First-principles data

## zirconia(100) surface (P42/nmc), 3.6 Å thick film
GGA-PBEsol results
surface energy γ: 0.95 J/m2
experiment: ZrO2 (tetragonal, P42/nmc): mean surface energy = 0.9 J/m² (powder, nanostructure, surface enthalpy, nanocrystalline, area from XRD crystallite size, oxide melt solution calorimetry)

## Ga2GeO7Si(010) surface (Cm), 12.2 Å thick film
PBE+D3(BJ) results
surface energy γ: 1.55 J/m2